First-principles data

Compound  Symmetry  System  Functional  Remark  Result
initially bare Ni(111), after adsorbing 4.8 Cl per nm²  -  removal of one surface atom as NiCl2(g), 0.62 nm² cell  RPBE//r2SCAN+rVV10  not checked against measurements; an upper bound; its electronic state is in doubt  lowest removal energy found among the sites, with any ligands supplied by the surface 3.34 eV
bare TiN(100) versus amorphous SiO2 with 4.1 OH per nm²  -  initial uptake of (cyclopentadienyl)trimethoxohafnium with no inhibitor, precursor at 10 Pa  transition-state theory on r2SCAN+rVV10 (no better than guessing on published processes)  this method missed its lab check on sticking probabilities; first steps on ideal surfaces, not a film's selectivity; one patch of a glass that a learned potential made; the slab has a lower form; this approach missed its lab check on selectivity; uptake on TiN(100) may be too high  log₁₀ of the uptake selectivity ratio, TiN(100) over SiO2, at 150 °C 0.0; log₁₀ of the uptake selectivity ratio, TiN(100) over SiO2, at 250 °C 0.0; log₁₀ of the uptake selectivity ratio, TiN(100) over SiO2, at 350 °C 0.6
MFM capacitor at V = 0 (film: Pca21 Hf0.5Zr0.5O2 (111), both electrodes: Ru (0001))  -  6 cation planes thick, ordered alloy, hcp Ru strained to fit the film, abrupt single-domain model, polarization counted from cubic fluorite, polarized from bottom to top, with one O vacancy just under cation plane 3 from the bottom (by its place in the cubic fluorite), on a site that is threefold in the bulk, one per 45 Å², neutral cell  RPBE on r2SCAN+rVV10 geometries  not checked against measurements; includes a change in the film far from the defect  E_f(vacancy) (vs. O2 at 0 K, uncorrected) 5.46 eV
wurtzite AlN  P63mc  Hf on Al's site next to O on N's site, in its lowest form at each charge  r2SCAN  not checked against measurements  charge-state -1 relaxation volume, Fermi level pinned to the valence band edge 12.9 Å³; relaxation volume in charge state -1 with the Fermi level at the conduction band minimum 6.1 Å³; linear strain dependence of the formation energy under in-plane biaxial tension on (001), defect charge -1, Fermi level pinned at the valence band edge -345 meV/%; lowest slope of formation energy vs. tensile strain among defect orientations, uniaxial stress along [100], charge -1, Fermi level at the valence band maximum -135 meV/%; max. dE_f/dε over orientations (uniaxial stress ∥ [100], tensile ε > 0, q = -1, EF = E_VBM) -117 meV/%